With GGA-PBEsol, we obtain for the (100) facet of tetragonal La5GaSe4 (I4/m, #87) (film thickness 4.8 Å) an E_surf of 0.9 J/m^2. Calculations on the (001) facet of tetragonal PdCu2 (I4/mmm, #139) (film thickness 17.8 Å) with TM (remark: doubtful: it includes the strain energy of another functional's geometry) yield an E_surf of 2.2 J/m^2. Calculations on the (110) facet of tetragonal Zr5C2N3 (I4/mmm, #139) (film thickness 9.2 Å) with GGA-PBEsol yield an E_surf of 1.6 J/m^2. With GGA-PBEsol, we obtain for the (010) surface of In4PAs3 (Cm) (4.3 Å film) an E_surf of 0.5 J/m^2. With r²SCAN, we obtain for the (100) facet of tetragonal Ta4Nb5 (I4/mmm, #139) (film thickness 4.9 Å) an E_surf of 2.5 J/m^2. With rMS-RPBEl, we obtain for the (11-20) facet of hexagonal TiPdGe (P-6m2, #187) (film thickness 8.5 Å) (remark: doubtful: it includes the strain energy of another functional's geometry) an E_surf of 1.7 J/m^2. With PET-OMat-S (machine-learned potential), we obtain for the (100) surface of SrNiGeN (P4/nmm) (7.5 Å film) an E_surf of 1.0 J/m^2. Calculations on the (100) facet of orthorhombic Ti5Cr (Cmmm, #65) (film thickness 6.7 Å) with r²SCAN yield an E_surf of 2.2 J/m^2.